DFT results

crystal & case & functional & longest Cl-Si bond length within the adsorbate [Å] \\
\hline
SiCl₄ on the Si-terminated (112) surface of tetragonal MoSi₂ bearing 1.8 C₆H₆ species per nm² & 1.65 nm² surface supercell & rev-vdW-DF2 & 2.04 \\